Computed values

DFT-PBEsol predicts that monolayer PbSnSSe in the SnS structure (Sn, S above, Pb, Se below) (polar displacement along the zigzag axis, polar-form lattice) (remark: not checked against measurements) has an energy difference ΔE relative to the polar phase of 18.78 meV per 4-atom cell.
DFT-r2SCAN predicts that single-layer SnS-type SnGeSe2 with upper Ge/Se and lower Sn/Se atoms (in a form that is relaxed from a start with the two planes slid opposite ways, and the metals close together between the chalcogens, on the polar form's lattice) (remark: not checked against measurements) has an energy difference ΔE relative to the polar phase of 1.26 meV per 4-atom cell.
r²SCAN+rVV10 predicts that single-layer SnS-type SiGeS2 with upper Si/S and lower Ge/S atoms (polar displacement along the zigzag axis, polar-form lattice) (remark: not checked against measurements; the gap closes away from the polar form, so it's sensitive to the k-mesh) has an energy difference ΔE relative to the polar phase of 1189.34 meV per 4-atom cell.
DFT-PBEsol predicts that monolayer SnGeSeTe in the SnS structure (Ge, Se above, Sn, Te below) (polar displacement along the zigzag axis, polar-form lattice) (remark: not checked against measurements; the gap closes away from the polar form, so it's sensitive to the k-mesh) has an energy difference ΔE relative to the polar phase of 120.07 meV per 4-atom cell.
r²SCAN+rVV10 predicts that an SnS-type monolayer of GeS (at -2% strain along the armchair axis with the other axis held, in a form that is relaxed from a start with the two planes slid opposite ways, and the metals close together between the chalcogens, on the polar form's lattice) (remark: not checked against measurements) has an energy difference ΔE relative to the polar phase of 43.37 meV per 4-atom cell.
DFT (LDA) predicts that an SnS-type monolayer of PbGeS2 (Ge and S above, Pb and S below) (in a form with no polar shift, on its own relaxed lattice) (remark: not checked against measurements) has an energy difference ΔE relative to the polar phase of 77.72 meV per 4-atom cell.
DFT (LDA) gives monolayer SnSiSeTe in the SnS structure (Si, Te above, Sn, Se below) (polar displacement along the zigzag axis, polar-form lattice) (remark: not checked against measurements; the gap closes, so it's sensitive to the k-mesh) an energy difference ΔE relative to the polar phase of 7.11 meV per 4-atom cell.
DFT-PBEsol predicts that monolayer SnGeSSe in the SnS structure (Ge, Se above, Sn, S below) (PE phase, fully optimized cell) (remark: not checked against measurements) has an energy difference ΔE relative to the polar phase of 12.68 meV per 4-atom cell.